We ran DFT-PBE on Ca<sub>3</sub>La<sub>2</sub>W<sub>2</sub>O<sub>12</sub> (space group R-3) and found that its net spin moment is 0.0 μ_B/atom. We ran DFT (r2SCAN) on CaEu<sub>4</sub>Br<sub>4</sub>F<sub>6</sub> (space group P-3m1) (remark: the magnetic order is undecided) and found that its net spin moment is 1.9 μ_B/atom. When K<sub>2</sub>VO<sub>3</sub> (space group Cmcm) is calculated with r2SCAN+U (remark: the magnetic order is undecided), the net spin moment is 0.2 μ_B/atom. When KVMoF<sub>6</sub> (space group Cm) is calculated with r2SCAN+U, the net spin moment is 0.0 μ_B/atom. When Na<sub>2</sub>LaBiS<sub>4</sub> (space group I-4m2) is calculated with r2SCAN+rVV10, the net spin moment is 0.0 μ_B/atom. When La3WO6(BO3) (space group P63) is calculated with DFT (r2SCAN), the net spin moment is 0.0 μ_B/atom. We ran DFT (r2SCAN) on CsRb<sub>2</sub>NaW<sub>2</sub>O<sub>8</sub> (space group P-3m1) and found that its net spin moment is 0.0 μ_B/atom. We ran PBE0 on cesium hexafluorobismuthate (space group P3m1) and found that its net spin moment is 0.0 μ_B/atom. When V<sub>4</sub>Rh<sub>7</sub>Ga<sub>4</sub> (space group P-43m) is calculated with DFT (r2SCAN), the net spin moment is 0.0 μ_B/atom. When Rb2Mn8Se9 (space group C2/m) is calculated with DFT-PBE, the net spin moment is 0.0 μ_B/atom. We ran DFT (r2SCAN) on BaMn2SiP (space group I4mm) and found that its net spin moment is 0.0 μ_B/atom. We ran DFT (r2SCAN) on TlPdF<sub>3</sub> (space group Fd-3m) and found that its net spin moment is 0.0 μ_B/atom. When MgCdS<sub>2</sub> (space group I-42d) is calculated with r2SCAN+rVV10, the net spin moment is 0.0 μ_B/atom. We ran DFT (r2SCAN) on Co<sub>3</sub>Si<sub>4</sub>O<sub>12</sub> (space group C2/m) and found that its net spin moment is 0.0 μ_B/atom. When Ru2ZrGe (space group Fm-3m) is calculated with DFT-PBE, the net spin moment is 0.0 μ_B/atom. We ran DFT (r2SCAN) on MoSCl (space group F-43m) and found that its net spin moment is 0.0 μ_B/atom.